{"compound": "amorphous SiO2 with 4.1 OH per nm²", "system": "reaction O-H* + SiH3(NiPr2) → O-SiH2(NiPr2)* + H2 (SiH3(NiPr2) = (diisopropylamino)silane), 1.45 nm² cell", "method": "ωB97M-V//r²SCAN+rVV10", "remark": "r2SCAN+rVV10 missed its lab check on barriers; one patch of a glass that a learned potential made; the adsorbed and transition states count from slightly different forms of the surface; the slab has a lower form", "barrier height measured from the adsorbed state [eV]": 1.67}